Computed values

Formula; System; Method; Remark; Modification-induced vacuum level shift, measured against the potential deep inside the slab [eV]
HBr-adsorbed MgO(100) (surface density 2.8 HBr nm⁻², no preadsorbed species); surface unit cell of 1.41 nm²; r²SCAN+rVV10; a rebuilt layer, which a real surface needn't reach; 1.90
Si0.5Ge0.5(100)-(2×1), with one H on each dimer atom, after replacing 6.5 H per nm² by Cl; surface unit cell of 1.23 nm²; rev-vdW-DF2//r²SCAN+rVV10; "one random arrangement of the alloy; r2SCAN+rVV10 missed its lab check on level shifts"; 1.28
F-substituted a-HfO2, 6.7 of the initial 6.7 OH per nm² exchanged for F; surface unit cell of 1.20 nm²; rev-vdW-DF2//r²SCAN+rVV10; "a rebuilt layer, which a real surface needn't reach; one patch of a glass that a learned potential made"; 1.95
hydroxylated wurtzite ZnO(0001) with 5.6 nm⁻² bridging OH, dosed to an adsorbed HF coverage of 3.7 nm⁻²; surface unit cell of 1.08 nm²; HSE06//r²SCAN+rVV10; "a rebuilt layer, which a real surface needn't reach; the polar slab has an unscreened field"; 2.52
hydroxylated rutile SnO2(110), with 4.7 terminal OH and 4.7 bridging OH per nm², after replacing 0.8 OH per nm² by Cl; surface unit cell of 1.29 nm²; rev-vdW-DF2//r²SCAN+rVV10; sensitive to the slab's thickness; 0.18
initially bare bixbyite In2O3(111) surface at an adsorbed HF coverage of 1.7 nm⁻²; surface unit cell of 1.78 nm²; rev-vdW-DF2//r²SCAN+rVV10; -; -0.32
OH-covered am-SiO2 in a rearranged geometry, with 4.1 × 10¹⁴ OH/cm² replaced by F; surface unit cell of 1.45 nm²; r²SCAN+rVV10; "a rebuilt layer, which a real surface needn't reach; one patch of a glass that a learned potential made"; 0.94
alpha-Al2O3 (0001) bearing 15.3 bridging OH per nm², with 0.7 OH per nm² replaced by F; surface unit cell of 1.37 nm²; rev-vdW-DF2//r²SCAN+rVV10; -; 0.14
mixed H/Br-terminated Si(111), made from the one-H-per-top-Si-atom surface by replacing 0.9 H per nm² with Br; surface unit cell of 1.15 nm²; r²SCAN+rVV10; this method missed its lab check on level shifts; 0.20
HF-dosed m-ZrO2(-111), initially clean, at an uptake of 0.8 HF nm⁻²; surface unit cell of 1.33 nm²; RPBE//r²SCAN+rVV10; -; -0.07
initially bare AlN(10-10), after adsorbing 8.6 Cl per nm²; 0.93 nm² cell; HSE06//r²SCAN+rVV10; a rebuilt layer, which a real surface needn't reach; 2.40
rearranged form of bare β-Si3N4(0001), after replacing 2 N by 3 O at 2.0 places per nm²; surface unit cell of 1.50 nm²; RPBE//r²SCAN+rVV10; a rebuilt layer, which a real surface needn't reach; 0.30
1L-MoS2 after adsorption of 2.9 Cl/nm²; surface unit cell of 1.40 nm²; rev-vdW-DF2//r²SCAN+rVV10; "a rebuilt layer, which a real surface needn't reach; this coverage is unstable against its neighbours, or a lower structure was missed"; 0.31
rearranged form of fluorinated β-Ga2O3(010), with terminal F and bridging F, after replacing 2.2 O per nm² by 2 F each; surface unit cell of 1.37 nm²; HSE06//r²SCAN+rVV10; a rebuilt layer, which a real surface needn't reach; 0.25
Ge(111), with one H on each top Ge atom, after replacing 0.8 H per nm² by I; 1.25 nm² cell; rev-vdW-DF2//r²SCAN+rVV10; r2SCAN+rVV10 missed its lab check on level shifts; 0.25
initially bare amorphous InGaZnO4, after adsorbing 0.9 HBr per nm²; 1.16 nm² cell; r²SCAN+rVV10; one patch of a glass that a learned potential made; -0.13